Simulation summary

rev-vdW-DF2 run on cyclo[C(CH2CH3)(SiI)CHCHCHCH]* → cyclo[C(CH2CH3)(Si)CHCHCHCH]* + I* on Ru/Si-terminated CsCl-type RuSi(110) (remark: close to its periodic image, so may depend on the cell's size; DFT didn't follow the whole path) finished: r(Si···I) of the scissile bond in the transition structure = 3.10 Å, abs(ν_imag) at the TS, rigid slab = 27 cm⁻¹, net atomic Bader charges summed over the adsorbate in the transition state = -0.20 e, zero-point energy correction to the forward activation energy = -0.02 eV
DD-PBE0 run on hydrogen interstitial (H_i) in amorphous InGaZnO4, 168-atom cell, configuration 3, Fermi energy at the conduction band edge, ½H2 reference (remark: a learned potential made the glass; not checked against measurements; includes a lasting rearrangement of the glass) finished: formation energy of a hydroxyl with two nearby trapped electrons at the most stable site in charge state -1 = -0.75 eV
r2SCAN + dilute-defect thermodynamics with r2SCAN vibrations run on Al5Mo (space group R-3c), Al-on-Mo antisite (remark: not checked against measurements) finished: log₁₀ of the thermal-equilibrium defect concentration per lattice site at 400 °C at exact stoichiometry = -7.3, base-10 logarithm of the equilibrium number of defects per lattice site at 400 °C in off-stoichiometric material with 0.2 at.% excess aluminum = -2.7, base-10 logarithm of the equilibrium number of defects per lattice site at 400 °C in off-stoichiometric material with 0.2 at.% excess molybdenum = -20.6
HSE run on Hf0.5Zr0.5O2 with the monoclinic P21/c structure and 6.25% cationic substitution by C, stress-free, Hf15Zr15C2O64 SQS supercell, one configuration (remark: not checked against measurements) finished: short lattice constant of the pseudocubic cell = 5.158 Å, intermediate pseudocubic lattice parameter = 5.165 Å, longest pseudocubic axis = 5.319 Å
r²SCAN run on nitrogen incorporated in place of oxygen in an amorphous In-Zn-O network (In-to-Zn ratio of 1 to 2), mean across sites (remark: a learned potential made the glass; not checked against measurements, and a related check on crystals missed; a single hole may be bound too weakly) finished: Ec − ε(0/+) = 0.39 eV, Ec − ε(-/0) = 0.27 eV, ε(0/+) − Ev = 0.58 eV, ε(-/0) − Ev = 0.69 eV
rev-vdW-DF2 run on α-cristobalite SiO2(101) with 4.9 single silanols per nm², band of the skeletal bend at Hf bonded to three Cl and two O (mixed with the torsion of OH bonded to Si; Hf-O stretch of OH bonded to two Hf; one mode per cell) at the reacting site after the step Hf-O-H* + HfCl4 → Hf-O-HfCl3* + HCl (earlier: HfCl4 binds at O-H and loses Cl as HCl, then H2O replaces the grafted group's Cl with OH, releasing HCl (three times)), 1.6 nm² cell (remark: such values missed their lab check in r2SCAN+rVV10; the product may have lower forms) finished: harmonic frequency = 515 cm⁻¹
transition-state theory on rev-vdW-DF2//r2SCAN+rVV10 run on amorphous TiO2 with 4.1 OH per nm², reaction [C4H9S]* + Ru(tmm)(CO)3 → [C4H9S]Ru(tmm)(CO)2* + CO (Ru(tmm)(CO)3 = tricarbonyl(trimethylenemethane)ruthenium) at a full inhibitor layer of butanethiol (bound by BuSH + OH* → C4H9S* + H2O; 2.7 per nm²), less one molecule per cell,, 1.46 nm² cell, gas at 10 Pa (remark: not checked against measurements; from a constrained structure, not a true saddle; one patch of a glass that a learned potential made; with estimated vibrations) finished: Arrhenius activation energy of the reaction from the adsorbed state at 250 °C = 0.89 eV, decadic logarithm of the rate coefficient in s⁻¹ for reaction out of the adsorbed state at 250 °C = 4.6, decadic logarithm of the reverse reaction rate constant, k in s⁻¹, at 250 °C = 10.7, log10 of the reaction probability at 250 °C = -9.0
ωB97M-V//ωB97X-D3(BJ) run on gas-phase dissociative electron attachment e⁻ + Zr(NMe2)(OH)2 → Zr(NMe2)(OH)⁻ + OH (remark: not checked against measurements) finished: thermochemical threshold at 0 K = 5.22 eV
harmonic transition-state theory on optB88-vdW//rev-vdW-DF2 run on the reaction AlCpCl* → AlCl* + (Cp)* on Al/Ir-terminated IrAl(110) (remark: the same calculation in rev-vdW-DF2 missed its lab check on barriers) finished: log10 of the forward rate constant in s⁻¹ at 200 °C = 9.4, log10 of the forward rate constant in s⁻¹ at 300 °C = 10.2, log10 of the forward rate constant in s⁻¹ at 400 °C = 10.7, log10 of the reverse reaction rate per site in s⁻¹ at unit coverages and 300 °C = 10.4
PBE0-D3(BJ)//ωB97X-D3(BJ) run on SnCl2⁺ + I + 2e⁻ channel in electron ionization of gaseous SnCl2I (remark: not checked against measurements) finished: thermochemical threshold at 0 K = 10.75 eV
HSE run on HfZrO4 (space group P21), Cr substituting for Hf, ordered alloy, chemical potentials referenced to the elemental phases (remark: a hybrid suits this metal reservoir poorly; not checked against measurements) finished: E_f(q = -2, EF = E_VBM) = 12.15 eV
transition-state theory with Eckart tunneling on PW6B95-D3(BJ)//ωB97X-D3(BJ) run on gas-phase ligand-exchange reaction GeCl4 + AlH3 → GeHCl3 + AlH2Cl (remark: not checked against measurements; part of the path wasn't followed, so the barrier may be higher; overstated, as the saddle lies below the reactants) finished: log10 k at 100 °C (high-pressure limit, k in cm³ molecule⁻¹ s⁻¹) = -11.5, log10 k at 200 °C (high-pressure limit, k in cm³ molecule⁻¹ s⁻¹) = -11.9, log10 k at 300 °C (high-pressure limit, k in cm³ molecule⁻¹ s⁻¹) = -12.0, log10 k at 400 °C (high-pressure limit, k in cm³ molecule⁻¹ s⁻¹) = -12.2